First-principles data

r2SCAN+U+rVV10 run on MgTiSeCl3 [P3m1, No. 156] finished: density = 3.15 g/cm³
PBEsol+DMFT at 600 K with a fixed double counting, paramagnetic run on Co2PtBe2 [I4/mmm, No. 139], double counting: fixed, kelvin: 600 finished: paramagnet's gap by DMFT = 0.0 eV, mass enhancement by DMFT = 2.1, electronic heat capacity coefficient γ by DMFT, per formula unit = 45.3 mJ/(mol K²), paramagnet's largest lasting local moment along one axis by DMFT = 0.6 μB, largest instantaneous local moment along one axis by DMFT = 1.49 μB
r2SCAN run on Rb3HfF7 [P4/mbm, No. 127] finished: magnetic moment = 0.0 μB per atom
r2SCAN run on HfZrO4 (hafnium zirconate) [P-4m2, No. 115] finished: volume = 11 Å³ per atom
r2SCAN+rVV10 run on W2Se3S [R3m, No. 160] finished: magnetic moment = 0.0 μB per atom
HSE06 run on K3VO4 (tripotassium orthovanadate) [I-42m, No. 121] finished: computed least direct gap = 5.51 eV
r2SCAN+U run on Cd3FeO5 [P1, No. 1] finished: magnetic moment = 0.4 μB per atom
r2SCAN run on Cs2CoH5 [Fmm2, No. 42] finished: volume = 22 Å³ per atom